rhombohedral LaAlO3 in R-3c, rhombohedral, Mo in an interstitial position (Mo_{i}) by DFT-r2SCAN (remark: the guest may have taken a host atom's site) => nearest-neighbor Mo-O distance (charge state +6) 1.81 Å, nearest-neighbor Mo-O distance (charge state +5) 1.89 Å, nearest-neighbor Mo-O distance (charge state +4) 1.95 Å